First-principles data

When tetragonal Er2Ge2Mg in P4/mbm, no. 127 is calculated with r2SCAN, the highest phonon energy ħω_max is 32 meV.
When orthorhombic Pd2Si in Pnma, no. 62 is calculated with r2SCAN, the highest phonon energy ħω_max is 52 meV.
We ran PBEsol on HSE06 bands on n-type carriers in 2H-AgAlO2 and found that its highest phonon energy ħω_max is 97 meV.
We ran r2SCAN on cubic BaIrP in P2_13, no. 198 and found that its highest phonon energy ħω_max is 47 meV.
We ran PBEsol + spin-orbit coupling on hexagonal close-packed Re and found that its highest phonon energy ħω_max is 25 meV.
When orthorhombic Pd2SiY in Pnma, no. 62 is calculated with r2SCAN, the highest phonon energy ħω_max is 43 meV.
When Nb2AuSn in I4/mmm is calculated with PBEsol + spin-orbit coupling, the highest phonon energy ħω_max is 29 meV.
When hexagonal Al2Pt3Sr in P6/mmm, no. 191 is calculated with PBEsol + spin-orbit coupling, the highest phonon energy ħω_max is 51 meV.
When orthorhombic Ir2MgRh in Imm2, no. 44 is calculated with r2SCAN, the highest phonon energy ħω_max is 50 meV.
When tetragonal Al3C4Y5 in P4/mbm, no. 127 is calculated with r2SCAN, the highest phonon energy ħω_max is 74 meV.
We ran r2SCAN on tetragonal Cu2NiZn in P4/mmm, no. 123 and found that its highest phonon energy ħω_max is 33 meV.
When cubic P3Pd in Im-3, no. 204 is calculated with r2SCAN, the highest phonon energy ħω_max is 57 meV.
We ran r2SCAN on orthorhombic Al4CoNd in Pmma, no. 51 and found that its highest phonon energy ħω_max is 57 meV.
We ran PBEsol on HSE06 bands on holes in CaSnO3 in R-3 (remark: The power factor isn't converged with the carriers' mesh of wavevectors; At their thermal speed the carriers would travel less than 0.5 nm between collisions, so transport in bands, which the calculation assumes, doesn't hold) and found that its highest phonon energy ħω_max is 81 meV.
We ran r2SCAN on tetragonal C2HfZr in P4/mmm, no. 123 and found that its highest phonon energy ħω_max is 86 meV.
When Ti2ZnC in P63/mmc is calculated with r2SCAN, the highest phonon energy ħω_max is 84 meV.
We ran r2SCAN on hexagonal PdSmZn in P-62m, no. 189 and found that its highest phonon energy ħω_max is 21 meV.
We ran r2SCAN on C40 HfSn2 and found that its highest phonon energy ħω_max is 24 meV.
When cubic Cu2ZnZr in Fm-3m, no. 225 is calculated with r2SCAN, the highest phonon energy ħω_max is 29 meV.
We ran PBEsol + spin-orbit coupling on NiAs-type BiRh in P6_3/mmc, no. 194 and found that its highest phonon energy ħω_max is 26 meV.
We ran PBEsol + spin-orbit coupling on tetragonal AsInPt5 in P4/mmm, no. 123 and found that its highest phonon energy ħω_max is 30 meV.
We ran r2SCAN on Zr2Ga in I4/mcm and found that its highest phonon energy ħω_max is 28 meV.
We ran PBEsol + spin-orbit coupling on cubic CHf2 in Fd-3m, no. 227 and found that its highest phonon energy ħω_max is 84 meV.
When monoclinic C3Mo2Zr2 in C2/m, no. 12 is calculated with r2SCAN, the highest phonon energy ħω_max is 89 meV.